DFT results

formula & system & method & remark & result \\
\hline
CH$_{3}$CH(CH$_{3}$)OH on Ir(111) at an initial Cp coverage of 1.9 nm⁻² & surface cell area 1.61 nm² & rev-vdW-DF2 & this method missed its lab check on clean surfaces; the layer has a lower arrangement that the search missed; the clean surface's cell may differ in width; it binds differently on the clean surface & change in adsorption energy from the clean surface (positive if weaker) 0.18 eV \\
non-crystalline Ga-Zn oxide of metal composition Ga:Zn = 1:1 & Ga atom (neighbours O at 1.82, 1.85 and 1.94 Å; H at 1.63 Å; nearest metal Ga at 2.92 Å; 1.63 Å from the defect) at an O vacancy holding two H (charge 0; as two H on metals; the missing O was bonded to 2 Ga and 1 Zn; nearest metals Ga at 1.8 Å, Zn at 2.0 Å, Zn at 3.0 Å, Zn at 3.1 Å and Ga at 3.2 Å) & DFT-r2SCAN & such values missed their lab check; a learned potential made the glass; includes a lasting rearrangement of the glass & quadrupole coupling C_Q of ⁷¹Ga 15.1 MHz; field-gradient asymmetry η 0.46 \\